Simulation summary

- wurtzite silicon carbide: derived from diffusion Monte Carlo on cohesion (with LDA's fixed nodes) and from the RPA on formation and cohesion (on r²SCAN's orbitals) RPA underestimate of E_coh 0.35 eV per atom
- CaLi₂Se₄Si (I4̄2m): derived from diffusion Monte Carlo on cohesion (with LDA's fixed nodes) and from the RPA on formation and cohesion (on r²SCAN's orbitals) RPA underestimate of E_coh 0.25 eV per atom
- Mg₄Se₃Te (R3̄m): derived from diffusion Monte Carlo on cohesion (with LDA's fixed nodes) and from the RPA on formation and cohesion (on r²SCAN's orbitals) RPA underestimate of E_coh 0.19 eV per atom
- Na2SiTeO6 (R3): derived from diffusion Monte Carlo on cohesion (with LDA's fixed nodes) and from the RPA on formation and cohesion (on r²SCAN's orbitals) RPA underestimate of E_coh 0.08 eV per atom